{"compound": "3C-SiC", "space_group": "F-43m", "system": "interstitial Al", "method": "DFT-HSE06", "remark": "a lower state may be missing; a less sure level; may be too deep; this method missed its lab check", "charge-state transition level (3+/2+) referenced to the VBM [eV]": 1.59, "charge-state transition level (3+/2+) under the CBM [eV]": 0.63, "charge-state transition level (2+/1+) referenced to the VBM [eV]": 1.98, "charge-state transition level (2+/1+) under the CBM [eV]": 0.25}
{"compound": "arsenic selenide", "space_group": "C2/m", "system": "magnesium-on-arsenic substitution, 4i site, CN = 6 (Se), mean d = 2.68 Å", "method": "DFT-HSE06", "remark": "a charge may not be stable; this method missed its lab check", "charge-state transition level (1+/1−) referenced to the VBM [eV]": 0.01, "charge-state transition level (1+/1−) under the CBM [eV]": 1.01}
{"compound": "silicon-I", "system": "interstitial technetium atom, spin-polarized, total moment 1 μB at charge state 0 and 2 μB at charge state -1", "method": "HISS", "remark": "this method missed its lab check", "acceptor ionization energy (0/1−) [eV]": 1.23, "charge-state transition level (0/1−) under the CBM [eV]": 0.19}
{"compound": "Na adatom on free-standing monolayer 2H-MoS₂", "method": "DFT-HSE06", "remark": "a shallow level, mostly set by the cell's size; depends on the cell's size; such values missed their lab check", "charge-state transition level (1+/0) referenced to the VBM [eV]": 1.76, "donor ionization energy (1+/0) [eV]": 0.46, "vacuum-referenced (+1/0) charge transition level [eV]": -4.61}